formula  space group  case  theory  remark  result
trisilylamine adsorbed on bare NiSi(010), in the setting Pnma, whose b is the shortest axis  -  not dissociated, surface concentration 0.89E14 cm-2  rev-vdW-DF2  not checked against measurements; may include a relaxation of the slab itself; partly dissociated, with a bond stretched by over 18%; the thin slab distorts; the surface is metastable, as it has a lower form; at best metastable, as a reacted form is lower in r2SCAN+rVV10  adsorption energy (negative if bound) -1.70 eV
lone zinc adatom on suspended monolayer graphene with a single C vacancy whose 3 bordering atoms are all nitrogen substitutionals  -  adatom at its binding site  r2SCAN+rVV10  -  Bader charge of Zn 0.66 e; Hirshfeld moment of Zn 0.74 μB; net spin moment 1 μB; shortest Zn-N distance 2.02 Å
amorphous InGaZnO4 with a low mass density of 5.53 g cm⁻³  -  In atom (bonded to 6 O; 3.66 Å from the defect) at interstitial H (charge -1; as H on metal; nearest metals Ga at 1.6 Å, Zn at 2.0 Å, Ga at 2.6 Å, Zn at 3.1 Å and In at 3.2 Å)  DFT-r2SCAN  not checked against measurements; a learned potential made the glass; usually not the lowest form at this charge; without the cell's charged background, about 0.2 eV higher per unit of positive charge; with the core hole its sign may differ  initial-state In 1s binding-energy shift (relative to its element's mean in the defect-free film) -0.01 eV; initial-state In 1s binding-energy shift (relative to the same atom without the defect) 0.01 eV
Ti(NH2)I* dissociation into TiI* and NH2* on the N/Ti-terminated TiN(100) surface  -  -  RPBE//rev-vdW-DF2  -  activation barrier from the adsorbed reactant 1.90 eV
the aqueous cleavage of the Si-O bond of Si(NH2)3-OSiH3 (a cluster model of silicon oxynitride) by water  -  3 further explicit waters, in pure water, associative path  ωB97M-V/C-PCM//B3LYP-D4  this method missed its lab check  Gibbs energy of the reactant complex relative to the separated reactants (25 °C) 20.9 kJ/mol; Gibbs energy of the first transition state relative to the separated reactants (Si-O forms and H transfer, 25 °C) 80.9 kJ/mol; Gibbs energy of the first intermediate relative to the separated reactants (adduct, 25 °C) 78.3 kJ/mol; Gibbs energy of the second intermediate relative to the separated reactants (adduct, 25 °C) -2.4 kJ/mol; Gibbs energy of the third transition state relative to the separated reactants (H transfer, 25 °C) 28.0 kJ/mol; Gibbs energy of the third intermediate relative to the separated reactants (adduct, 25 °C) 3.2 kJ/mol
zincblende gallium arsenide  -  bismuth at the gallium position  r2SCAN with HSE06 band edges  -  zero phonon line (hole capture at charge 0) 0.77 eV
the gas-phase ligand exchange Ga(CH3)3 + SiH2Cl2 → GaH(CH3)2 + SiHCl2CH3  -  -  PBE0-D3(BJ)//ωB97X-D3(BJ)  not checked against measurements  activation enthalpy at 298 K (from separated reactants, singlet path) 69.5 kJ/mol
two-atom system of uncharged C and Pt in free space  -  lowest state found, V(r)/(Z_1Z_2e²/4πε_0r)  scalar-relativistic r2SCAN  not checked against measurements; lacks spin-orbit coupling, which matters here  screening function (1.4 Å apart) -0.000787; screening function (1.5 Å apart) -0.00128
Mo(110) (clean surface)  -  (dimethylamino)trimethylsilane adsorbed, lateral cell area: 1.12 nm²  r2SCAN+rVV10  -  change in the cell's dipole moment on adsorption (positive if its positive end points outward) 0.87 e Å; change in work function on adsorption -1.43 eV; zero-point correction to the adsorption energy -0.02 eV; harmonic entropy of adsorption (250 °C, 1 bar) -201 J/(mol K)
hcp ruthenium  -  germanium-vacancy complex, in the lowest-lying minimum on its diffusion path  RPBE  a rival form or path lies close; the same calculation in PBEsol missed its lab check  lowest principal value of the elastic dipole (positive if it expands the crystal) -6.9 eV; middle principal value of the elastic dipole (positive if it expands the crystal) -6.1 eV; highest principal value of the elastic dipole (positive if it expands the crystal) -2.8 eV
Te-doped InP (F-43m, 6.1×10²⁰ cm⁻³, 3.12% of P sites substituted)  -  ordered doping with neutral centers, lattice parameters constrained to undoped r2SCAN+rVV10 values, excluding spin-orbit coupling  LAK on r2SCAN geometries  the same calculation in HSE06 missed its lab check; the sampled k-points may miss some valleys  rise of the absorption edge (undoped host with as many electrons in jellium) 0.883 eV; optical effective mass (undoped host with as many electrons in jellium) 0.292 m_e; unscreened plasma energy (undoped host with as many electrons in jellium) 1.70 eV
Nb substituting for W in an isolated 2H-WSe2 monolayer biaxially stretched by 2%  -  -  rev-vdW-DF2  a carrier spreads over the cell; such values missed their lab check  transition level above valence band (0/-1) 0.42 eV; transition level below conduction band (0/-1) 0.94 eV; transition level relative to the vacuum level (0/-1) -4.98 eV
gas-phase protolysis IrCp(CO)2 + HI → IrI(CO)2 + CpH  -  -  PW6B95-D3(BJ)//ωB97X-D3(BJ)  the same calculation in ωB97M-V missed its lab check on transition metals' reaction enthalpies  reaction enthalpy at 298 K 76.8 kJ/mol
brookite TiO2 with 2 Pb for Ti and 2 O vacancies in 8 formula units  -  lowest arrangement found, stress-free, space group P21  r2SCAN+rVV10  not checked against measurements; the brookite cell is probably only metastable; the brookite cell is partly reconstructed; the brookite cell's phonons weren't tested  shortest lattice constant 5.226 Å; middle lattice constant 5.431 Å; longest lattice constant 10.038 Å; volume per formula unit 35.61 Å³; largest displacement from an ideal site 0.99 Å
C54 TiSi2  Fddd  Ga on Si's site  DFT-PBEsol  not checked against measurements  relaxation volume 3.4 Å³; slope of the formation energy with tensile biaxial strain in the (001) plane -46 meV/%; slope of the formation energy with tensile strain under uniaxial stress along [100] -22 meV/%
elementary step *Al(acac)I2 → *AlI2 + *acac on NiAl(110) (Al/Ni-terminated)  -  acac: acetylacetonate  harmonic transition-state theory on rev-vdW-DF2  this method missed its lab check on barriers; the path may rise further; only an estimate, as no saddle converged; further bonds break past the saddle  log10 of the forward rate constant in s⁻¹ (200 °C) 6.9; log10 of the forward rate constant in s⁻¹ (300 °C) 8.0; log10 of the forward rate constant in s⁻¹ (400 °C) 8.8; log10 of the backward rate constant in s⁻¹ (300 °C, per site at unit coverages) 7.0; log10 of the reaction probability per collision from the gas (300 °C) -3.3
an adlayer of NH2 on Pt(111)  -  1.29 nm² cell  RPBE//rev-vdW-DF2  the surface itself rearranges  mean formation energy per adsorbate (7.8 per nm², against NH3(g) and H2(g)) 0.78 eV
1T-HfSe2 monolayer, free-standing, with one top-side Se point vacancy and one Mg atom  -  landing site for approach from below  r2SCAN+rVV10  -  Bader charge of Mg 1.65 e; Hirshfeld moment of Mg 0.01 μB; net spin moment 2 μB; shortest Mg-Se distance 2.44 Å
dissociative (e,2e) reaction of gas-phase SiHClBrI leading to neutral SiHBrI and the Cl⁺ ion  -  -  CCSD(T)//ωB97X-D3(BJ)  not checked against measurements  thermochemical threshold energy at 0 K 17.43 eV
the gas-phase reaction Mn(dmp)2 → Mn(dmp) + dmp  -  dmp: 3-dimethylaminopropyl  ωB97M(2)//PBE0-D3(BJ)  not checked against measurements  bond dissociation enthalpy at 298 K 311.2 kJ/mol
Y,Ce-codoped polar orthorhombic (Pca2_1) Hf0.5Zr0.5O2 with Y on 6.25% and Ce on 3.12% of the cation sites and compensating vacancies on 1.56% of the O sites  -  zero stress, one Zr15Hf14Y2CeO63 special quasirandom structure (SQS)  DFT (LDA)  not checked against measurements  computed band gap (counting any defect levels) 1.83 eV
Ti(NMe2)4 adsorbed on Si(100)-(2×1), with one F on each dimer atom  -  coverage 0.85 per nm², reacted: split into TiC6H18N3F (with F from the surface, unbound) and C2H6N (on Si), 1 Ti-N bond opened  RPBE-D3//r2SCAN+rVV10  not checked against measurements; other products may be lower  reactive adsorption energy from the gas (negative if exothermic) -1.43 eV
Pca2₁ HfO2 with 3.12% Mg on cation sites, compensated by vacancies on 1.56% of O sites  -  coherent with the (001) plane of the polar phase at -1% biaxial strain, in its own most stable orientation, one SQS supercell (Hf31MgO63)  r2SCAN+rVV10  not checked against measurements  shortest edge of the pseudocubic cell 4.965 Å; middle edge of the pseudocubic cell 5.087 Å; longest edge of the pseudocubic cell 5.171 Å
W(110) (clean surface)  -  reaction phenol → OPh* + H* (by O-H scission), supercell area 1.13 nm², p_gas = 10 Pa  transition-state theory on rev-vdW-DF2//r2SCAN+rVV10  this method missed its lab check on sticking probabilities  Arrhenius activation energy of the reaction from the adsorbed state (250 °C) 0.18 eV; log10 of the rate constant of the reaction from the adsorbed state in s⁻¹ (250 °C) 11.3; log10 of the reverse rate constant in s⁻¹ (250 °C) 0.2; log10 of the reaction probability per collision (250 °C) 0.0
HF-induced splitting of Ge(OH)F2-OGe(OH)3 (GeO2 model cluster) at its Ge–O bond with H3O⁺ as co-reactant under aqueous conditions  -  associative route in 1 M pre-associated etchant with 3 extra explicit solvent waters  PBE0-D3(BJ)/SMD//B3LYP-D4  this method missed its lab check  Gibbs energy of the product complex relative to the separated reactants (25 °C) 3.5 kJ/mol
gaseous YBr3⁻  -  doublet, anion of: yttrium tribromide  ωB97X-D3(BJ)  -  Hirshfeld charge on the Y atom 0.17 e; Hirshfeld charge on each Br atom -0.39 e; Hirshfeld spin population on the Y atom 0.92; Hirshfeld spin population on each Br atom 0.03
gaseous ZrCl2  -  name: zirconium dichloride  ωB97M-V//ωB97X-D3(BJ)  -  change in the anion's energy on relaxing from the neutral's geometry -0.15 eV
amorphous In-Ga-Zn oxide (In:Ga:Zn = 4:2:3)  -  Zn atom (bonded to 4 O at 1.89 to 2.03 Å), defect-free, quenched sample 3  DFT-r2SCAN  such values missed their lab check; a learned potential made the glass  quadrupole coupling C_Q of ⁶⁷Zn 15.6 MHz; field-gradient asymmetry η 0.55
gold adatom on a single layer of SnO in vacuum, with no substrate  -  -  r2SCAN+rVV10  not checked against measurements  binding energy of the free neutral atom to the sheet (positive if bound) 2.06 eV
Heusler LuCu2In  Fm-3m  -  RPBE  not checked against measurements  ballistic conductance per area (across the (001) plane) 0.531 ×10¹⁵ S/m²; ballistic conductance per area (across the (110) plane) 0.534 ×10¹⁵ S/m²; ballistic conductance per area (across the (111) plane) 0.569 ×10¹⁵ S/m²; ballistic conductance per area (mean over all planes) 0.544 ×10¹⁵ S/m²
N3≡Ga• dangling bond near the Al2O3/Al0.25Ga0.75N(0001) interface  -  0.9 Å into the Al0.25Ga0.75N from interface 1, the Ga face, (0001), of Al0.25Ga0.75N against Al2O3, total charge 0, reaction: Ga-H + H2O → Ga-OH + H2  r2SCAN + transition-state theory with a kT/h prefactor  one path at one site in one model; not checked against measurements  log10 of the zero-point-corrected forward rate per second (at 125 °C) 5.3; log10 of the zero-point-corrected forward rate per second (at 400 °C) 8.7
gaseous BH(OtBu)  -  name: (tert-butoxo)hydridoboron  ωB97X-D3(BJ)  -  zero-point energy 3.738 eV